With r2SCAN, we obtain for ZrN [Fm-3m] (in tension along [110], other stresses relaxed) (remark: not checked against measurements; in r2SCAN an instability sets in before the peak) an ε$_{eng}$ at peak tensile stress of 37.5 %.
With r2SCAN, we obtain for cubic aluminum antimonide [F$\bar{4}$3m] (under uniaxial tension along [111], all other stress components relaxed) (remark: not checked against measurements) an ε$_{eng}$ at peak tensile stress of 17.5 %.
Calculations on cubic silver [Fm$\bar{3}$m] (under uniaxial tension along [211], all other stress components relaxed) with RPBE (remark: not checked against measurements; in r2SCAN an instability sets in before the peak) yield an ε$_{eng}$ at peak tensile stress of 17.5 %.
Calculations on tetragonal ruthenium dioxide [P4$_2$/mnm] (rutile-type structure, uniaxial tension along [001], other stresses relaxed) with PBEsol (remark: not checked against measurements; in r2SCAN an instability sets in before the peak) yield an ε$_{eng}$ at peak tensile stress of 20 %.
Calculations on Sn [I41/amd] (white-tin-type structure, in tension along [100], other stresses relaxed) with PBEsol (remark: not checked against measurements; so low a stress is rough, and there may be a later peak; the functionals may not fail in the same way; the crystal gives way abruptly) yield an ε$_{eng}$ at peak tensile stress of 2.5 %.
With PBEsol, we obtain for hexagonal hafnium [P6$_3$/mmc] (under uniaxial tension along [10$\bar{1}$0], all other stress components relaxed) (remark: not checked against measurements; in r2SCAN an instability sets in before the peak) an ε$_{eng}$ at peak tensile stress of 22.5 %.
With RPBE, we obtain for trigonal lanthanum oxide [P$\bar{3}$m1] (A-type structure, [2$\bar{1}$$\bar{1}$0] uniaxial tension, remaining stress components relaxed to zero) (remark: not checked against measurements; in r2SCAN an instability sets in before the peak) an ε$_{eng}$ at peak tensile stress of 30 %.
With RPBE, we obtain for TiAl3 [I4/mmm] (D022 structure, in tension along [001], other stresses relaxed) (remark: not checked against measurements; in r2SCAN an instability sets in before the peak) an ε$_{eng}$ at peak tensile stress of 27.5 %.
Calculations on orthorhombic platinum silicide [Pnma] (MnP-type, b < a < c, uniaxial tension along [001], all other stress components relaxed) with r2SCAN (remark: not checked against measurements; in r2SCAN the structure is unstable, or nearly so, even before it's strained; earlier instabilities weren't tested) yield an ε$_{eng}$ at peak tensile stress of 12.5 %.
With PBEsol, we obtain for Ge3N4 [P63/m] (β-Si3N4-type structure, in tension along [2-1-10], other stresses relaxed) (remark: not checked against measurements; the crystal gives way abruptly) an ε$_{eng}$ at peak tensile stress of 16.9 %.